PBEsol on rescaled r²SCAN geometries run on tantalum mononitride [Fm-3m, #225] (remark: not checked against measurements) finished: bulk ballistic conductance per unit area along [001] at 300 K = 1.50 ×10¹⁵ S/m²
RPBE on rescaled r²SCAN geometries run on purple gold [Fm-3m, #225] (remark: not checked against measurements) finished: bulk ballistic conductance per unit area along [011] at 300 K = 0.698 ×10¹⁵ S/m²
r2SCAN run on osmium monosilicide [Pm-3m, #221] (remark: not checked against measurements) finished: bulk ballistic conductance per unit area along [1-21] at 300 K = 0.463 ×10¹⁵ S/m²
PBEsol + non-self-consistent spin-orbit coupling on rescaled r²SCAN geometries run on HfAl3 [I4/mmm, #139], Al3Ti-type structure (remark: not checked against measurements) finished: bulk ballistic conductance per unit area along [1-10] at 300 K = 0.456 ×10¹⁵ S/m²